| crystal | system | functional | remark | Zn 2p core-level binding energy shift relative to the Zn average in the defect-free film [eV] |
|---|---|---|---|---|
| amorphous oxide with a metal composition of In:Ga:Zn = 5:1:6 | Zn atom (neighbours O at 1.99, 2.01 and 2.12 Å; H at 1.87 Å; nearest metal Zn at 2.64 Å; 1.87 Å from the defect) at an O vacancy with one H 2.1 Å away (charge -1; as H on metal; the missing O was bonded to 2 In and 2 Zn; the metals nearest to the vacant site are In at 1.4 Å, Zn at 2.2 Å, Zn at 2.6 Å, Zn at 2.7 Å and In at 2.7 Å) | HSE06 ΔSCF on r2SCAN geometries | not checked against measurements; a learned potential made the glass; the structure isn't a minimum in HSE06; it may ionize in a larger cell; metals trap two of the electrons, and in HSE06 such forms are almost never as stable as charge +1; without the cell's charged background, about 0.2 eV higher per unit of positive charge | 0.14 |